Computed values

compound  space group  system  theory  remark  result
Nb5W4Mo (110)  P4/mmm  6.8 Å thick film  hybrid DFT (HSE06)  doubtful  DOS within ~0.2 eV of EF 0.758 states/eV per atom
AgNi2AsO6  R3  Pb_{Ag} defect, site fraction 1/4  DFT (r2SCAN)  doubtful  unit cell dimension c 14.16 Å
TaSi3C4  Amm2  neutral Li_{i} defect, 32-atom supercell  DFT (PBEsol)  -  DOS within ~0.4 eV of EF 0.311 states/eV per atom
HfZr4Zn5  P4/mmm  -  DFT (PBEsol)  -  volume 17.7 Å³/atom
Y2TeS (11-20)  R3m  9.9 Å thick film  r²SCAN+rVV10  -  surface energy γ 1.20 J m⁻²
IrWO4  I41md  -  DFT (PBEsol)  -  DOS within ~0.4 eV of EF 0.479 states/eV per atom
ramsdellite TiO2  Pnma  Au substituting for Ti, 1 in 8  hybrid DFT (HSE06)  -  a-axis lattice constant 9.617 Å; unit-cell edge length b 2.963 Å; unit cell dimension c 4.916 Å; avg. dopant–NN distance (6 neighbors) 2.069 Å; ΔV_atom/V_atom 2.756 %
W2Ru4IrPt  Amm2  -  DFT (PBEsol)  -  polycrystalline longitudinal sound velocity 6.054 km/s; polycrystalline shear wave velocity 3.487 km/s; elastic Debye temperature θD 477.6 K
Ba3In2BiSb3  Cm  -  DFT (PBEsol)  -  DOS within ~0.4 eV of EF 0.276 states/eV per atom; formation energy referenced to the C2/m phases of Ba3In2Bi4 and Ba3In2Sb4 0.377 meV per atom
Mn2Fe (001)  C2/c  9.8 Å thick film  MACE-MPA-0 (machine-learned potential)  -  surface energy γ 2.73 J m⁻²
Ca8AuBi5  I-4  neutral Ca_{Bi} defect (site 2 of 2), relative to the pure elements, supercell of 28 atoms  DFT (r2SCAN)  -  E_f 3.56 eV
Pt4S2Se5Te  P3m1  neutral Pt vacancy (site 3 of 4), 36-atom cell, from the pure elements  SevenNet-0 (machine-learned potential)  doubtful: it includes the strain energy of another functional's geometry  E_f 2.20 eV
rock-salt YSb  Fm-3m  (001) surface, 12.2 Å film  hybrid DFT (HSE06)  doubtful: it includes the strain energy of another functional's geometry  surface energy γ 0.57 J m⁻²
InAl2NP2  I-4m2  -  MACE-MPA-0+D3(BJ) (machine-learned potential)  -  bulk modulus 109 GPa
nickel tungsten oxide  P2/c  H_{O} defect (next to 1 Ni and 2 W), with 12.5% hydrogen  vdW-DF-cx  not the ground state  total spin moment per cell 3 Bohr magnetons; max. atomic spin moment ms 1.351 Bohr magnetons
Y2IrNi  Fm-3m  neutral V_{Ni} defect, 32-atom supercell  DFT (r2SCAN)  -  DOS within ~0.4 eV of EF 0.513 states/eV per atom